DFT results

amorphous In-Ga-Zn oxide (In:Ga:Zn = 2:3:1), O atom (bonded to 1 In and 3 Ga at 1.87 to 2.29 Å), defect-free, quenched sample 4; DFT-r2SCAN (remark: such values missed their lab check; a learned potential made the glass); ¹⁷O quadrupolar coupling constant C_Q: 2.13 MHz; asymmetry parameter of the nuclear quadrupole interaction: 0.89
amorphous oxide of In and Zn in the atomic ratio 2:1, O atom (bonded to 1 In and 3 Zn; 3.13 Å from the defect) at interstitial H (charge -1; as H on metal; nearest metals Zn at 1.8 Å, In at 1.9 Å, Zn at 2.3 Å, Zn at 2.9 Å and In at 3.5 Å); HSE06 on r²SCAN geometries (remark: such values missed their lab check; a learned potential made the glass; usually not the lowest form at this charge); ¹⁷O quadrupolar coupling constant C_Q: 2.21 MHz
amorphous oxide of Ga and Zn in the atomic ratio 5:1, O atom (bonded to 3 Ga and 1 Zn; to 2 Ga and 1 Zn without the defect; 2.07 Å from the defect) at an O vacancy (charge +2; the missing O was bonded to 3 Ga; nearest metals Ga at 2.0 Å, Ga at 2.1 Å, Ga at 2.7 Å, Ga at 2.9 Å and Ga at 3.3 Å); LAK on r²SCAN geometries (remark: such values missed their lab check; a learned potential made the glass; includes a lasting rearrangement of the glass); ¹⁷O quadrupolar coupling constant C_Q: 4.81 MHz
amorphous 1:2:1 indium-gallium-zinc oxide, O atom (bonded to 1 Ga and 2 Zn at 1.82 to 1.96 Å), no defects, quench #6; HSE06 on r²SCAN geometries (remark: such values missed their lab check; a learned potential made the glass); ¹⁷O quadrupolar coupling constant C_Q: 4.62 MHz
amorphous 1:4:1 indium-gallium-zinc oxide, O atom (bonded to 3 Ga at 1.81 to 1.95 Å), no defects, quench #8; DFT-r2SCAN (remark: such values missed their lab check; a learned potential made the glass); ¹⁷O quadrupolar coupling constant C_Q: 4.89 MHz; asymmetry parameter of the nuclear quadrupole interaction: 0.79
amorphous 3:1:1 indium-gallium-zinc oxide, O atom (bonded to 1 In and 2 Ga; to 2 In and 2 Ga without the defect; 2.99 Å from the defect) at an O vacancy holding two H (charge 0; as two H on metals; the missing O was bonded to 2 In and 1 Ga; nearest metals In at 1.8 Å, Ga at 2.0 Å, In at 2.9 Å, Zn at 3.1 Å and In at 3.3 Å); HSE06 on r²SCAN geometries (remark: such values missed their lab check; a learned potential made the glass; includes a lasting rearrangement of the glass); ¹⁷O quadrupolar coupling constant C_Q: 5.42 MHz
amorphous oxide of In and Zn in the atomic ratio 1:1, O atom (bonded to 3 In and 1 Zn at 2.06 to 2.30 Å), no defects, quench #6; HSE06 on r²SCAN geometries (remark: such values missed their lab check; a learned potential made the glass); ¹⁷O quadrupolar coupling constant C_Q: -1.97 MHz
amorphous Ga-Zn oxide (Ga:Zn = 2:1), O atom (bonded to 2 Ga; 2.71 Å from the defect) at an O vacancy with one H 2.8 Å away (charge -1; as H on metal; the missing O was bonded to 2 Ga and 1 Zn; the metals nearest to the vacant site are Ga at 1.5 Å, Ga at 1.5 Å, Zn at 2.6 Å, Ga at 3.5 Å and Zn at 3.5 Å); LAK on r²SCAN geometries (remark: such values missed their lab check; a learned potential made the glass; metals trap two of the electrons); ¹⁷O quadrupolar coupling constant C_Q: -5.02 MHz
amorphous oxide of In and Ga in the atomic ratio 1:2, O atom (bonded to 3 Ga at 1.88 to 1.92 Å), no defects, quench #4; DFT-r2SCAN (remark: such values missed their lab check; a learned potential made the glass); ¹⁷O quadrupolar coupling constant C_Q: 5.02 MHz; asymmetry parameter of the nuclear quadrupole interaction: 0.34
amorphous 2:1:3 indium-gallium-zinc oxide, O atom (bonded to 1 In and 3 Zn; 3.81 Å from the defect) at an O vacancy holding one H (charge +1; as H on metal; the missing O was bonded to 2 In and 2 Zn; nearest metals Zn at 1.8 Å, In at 2.0 Å, In at 2.5 Å, Zn at 2.7 Å and In at 3.5 Å); HSE06 on r²SCAN geometries (remark: such values missed their lab check; a learned potential made the glass); ¹⁷O quadrupolar coupling constant C_Q: 3.08 MHz
amorphous oxide of Ga and Zn in the atomic ratio 1:5, O atom (bonded to 4 Zn at 1.97 to 2.14 Å), no defects, quench #5; HSE06 on r²SCAN geometries (remark: such values missed their lab check; a learned potential made the glass); ¹⁷O quadrupolar coupling constant C_Q: -1.78 MHz
amorphous In-Ga oxide (In:Ga = 2:1), O atom (bonded to 2 In and 2 Ga; 3.95 Å from the defect) at interstitial H (charge +1; as a hydroxyl; nearest metals In at 2.4 Å, In at 2.4 Å, In at 2.7 Å, Ga at 2.7 Å and Ga at 2.9 Å); HSE06 on r²SCAN geometries (remark: such values missed their lab check; a learned potential made the glass); ¹⁷O quadrupolar coupling constant C_Q: 3.12 MHz
amorphous In2O3, O atom (bonded to 4 In; 2.91 Å from the defect) at an O vacancy holding two H (charge +2; as one H on metal and a hydroxyl; the missing O was bonded to 3 In; nearest metals In at 2.2 Å, In at 2.3 Å, In at 2.4 Å, In at 3.2 Å and In at 3.2 Å); HSE06 on r²SCAN geometries (remark: such values missed their lab check; a learned potential made the glass); ¹⁷O quadrupolar coupling constant C_Q: -1.17 MHz
amorphous oxide of In and Zn in the atomic ratio 5:1, O atom (bonded to 4 In; 3.84 Å from the defect) at interstitial H (charge -1; as H on metal; nearest metals In at 1.8 Å, In at 1.9 Å, In at 2.1 Å, Zn at 3.1 Å and In at 3.4 Å); DFT-r2SCAN (remark: such values missed their lab check; a learned potential made the glass; the structure isn't a minimum in HSE06; usually not the lowest form at this charge); ¹⁷O quadrupolar coupling constant C_Q: 3.32 MHz; asymmetry parameter of the nuclear quadrupole interaction: 0.15
amorphous Ga2O3, O atom (bonded to 3 Ga; 3.30 Å from the defect) (the lower in coupling of 2 such) at interstitial H (charge -1; as H on metal; nearest metals Ga at 1.6 Å, Ga at 2.8 Å, Ga at 2.9 Å, Ga at 3.0 Å and Ga at 3.2 Å); HSE06 on r²SCAN geometries (remark: such values missed their lab check; a learned potential made the glass; usually not the lowest form at this charge); ¹⁷O quadrupolar coupling constant C_Q: 5.53 MHz
amorphous oxide of In and Zn in the atomic ratio 1:2, O atom (bonded to 1 In and 2 Zn at 1.92 to 2.07 Å), no defects, quench #3; HSE06 on r²SCAN geometries (remark: such values missed their lab check; a learned potential made the glass); ¹⁷O quadrupolar coupling constant C_Q: 4.63 MHz
amorphous oxide of Ga and Zn in the atomic ratio 1:1, O atom (bonded to 1 Ga and 2 Zn; 2.91 Å from the defect) at an O vacancy (charge +2; the missing O was bonded to 2 Ga and 1 Zn; nearest metals Zn at 1.8 Å, Ga at 2.0 Å, Ga at 2.4 Å, Ga at 3.0 Å and Zn at 3.2 Å); DFT-r2SCAN (remark: such values missed their lab check; a learned potential made the glass); ¹⁷O quadrupolar coupling constant C_Q: 5.96 MHz; asymmetry parameter of the nuclear quadrupole interaction: 0.64
amorphous 1:3:2 indium-gallium-zinc oxide, O atom (bonded to 1 In, 2 Ga and 2 Zn; to 1 In, 1 Ga and 2 Zn without the defect; 2.32 Å from the defect) at an O vacancy (charge +2; the missing O was bonded to 2 Ga and 1 Zn; nearest metals Ga at 2.0 Å, Zn at 2.2 Å, Ga at 2.2 Å, Ga at 2.9 Å and Ga at 2.9 Å); DFT-r2SCAN (remark: such values missed their lab check; a learned potential made the glass); ¹⁷O quadrupolar coupling constant C_Q: -1.08 MHz; asymmetry parameter of the nuclear quadrupole interaction: 0.57
amorphous oxide of In and Ga in the atomic ratio 1:1, O atom (bonded to 2 In and 1 Ga; 2.80 Å from the defect) at an O vacancy (charge +2; the missing O was bonded to 3 In; nearest metals In at 2.7 Å, In at 2.7 Å, Ga at 2.8 Å, In at 2.9 Å and In at 3.2 Å); LAK on r²SCAN geometries (remark: such values missed their lab check; a learned potential made the glass); ¹⁷O quadrupolar coupling constant C_Q: 4.35 MHz
amorphous In-Ga oxide (In:Ga = 1:5), O atom (bonded to 3 Ga at 1.85 to 1.90 Å) (the 2nd highest in coupling of 3 such), defect-free, quenched sample 7; DFT-r2SCAN (remark: such values missed their lab check; a learned potential made the glass); ¹⁷O quadrupolar coupling constant C_Q: 5.88 MHz; asymmetry parameter of the nuclear quadrupole interaction: 0.39
amorphous In-Ga-Zn oxide (In:Ga:Zn = 3:2:1), O atom (bonded to 3 Ga at 1.88 to 1.96 Å), defect-free, quenched sample 6; DFT-r2SCAN (remark: such values missed their lab check; a learned potential made the glass); ¹⁷O quadrupolar coupling constant C_Q: 6.12 MHz; asymmetry parameter of the nuclear quadrupole interaction: 0.19
amorphous 2:1:2 indium-gallium-zinc oxide, O atom (bonded to 4 Zn; 3.50 Å from the defect) at an O vacancy holding one H (charge +1; as H on metal; the missing O was bonded to 1 Ga and 3 Zn; nearest metals Zn at 2.0 Å, Zn at 2.2 Å, Ga at 2.3 Å, Zn at 2.7 Å and Zn at 3.3 Å); DFT-r2SCAN (remark: such values missed their lab check; a learned potential made the glass); ¹⁷O quadrupolar coupling constant C_Q: -2.06 MHz; asymmetry parameter of the nuclear quadrupole interaction: 0.40
InGaZnO4 (amorphous, low density, 5.53 g/cm³), O atom (bonded to 3 In and 1 Zn; 2.70 Å from the defect) at an O vacancy with one H 2.5 Å away (charge -1; as H on metal; the missing O was bonded to 4 In; the metals nearest to the vacant site are In at 1.9 Å, In at 2.0 Å, In at 2.5 Å, In at 2.7 Å and Ga at 3.6 Å); DFT-r2SCAN (remark: such values missed their lab check; a learned potential made the glass; metals trap two of the electrons, and in HSE06 such forms are almost never as stable as charge +1; includes a lasting rearrangement of the glass); ¹⁷O quadrupolar coupling constant C_Q: 0.72 MHz; asymmetry parameter of the nuclear quadrupole interaction: 0.52
amorphous oxide of In and Zn in the atomic ratio 1:5, O atom (bonded to 2 In and 1 Zn; to 2 In and 2 Zn without the defect; 2.51 Å from the defect) at an O vacancy holding two H (charge +2; as one H on metal and a hydroxyl; the missing O was bonded to 2 In and 2 Zn; nearest metals Zn at 1.8 Å, In at 2.4 Å, In at 2.4 Å, Zn at 2.8 Å and Zn at 3.6 Å); HSE06 on r²SCAN geometries (remark: such values missed their lab check; a learned potential made the glass); ¹⁷O quadrupolar coupling constant C_Q: 5.75 MHz